Measurements on Tm (P63/mmc) find an ordered moment of 7 μB (hexagonal, for Tm, neutron diffraction). Calculations on hexagonal close-packed Tm with BEEF-vdW (remark: 4f moments left out) yield a spin moment per Tm atom of 0.00 Bohr magnetons.
Calculations on rocksalt TmTe (4f electrons treated as valence) with BLYP yield a spin moment per Tm atom of 1.10 Bohr magnetons.